* ordered Hf₀.₅Ti₀.₅O₂(110) surface (space group I4₁md, No. 109), 7.1 Å film: HSE06 hybrid DFT calculated band gap 4.2 eV; vs measured: Hf0.5Ti0.5O2 (orthorhombic, Pbcn): optical gap 3.42 eV (film, as deposited, indirect allowed transition, XPS Hf:Ti 0.48:0.52, optical absorption)
* Li3PSe2S2 (space group Fmm2): HSEsol calculated band gap 3.2 eV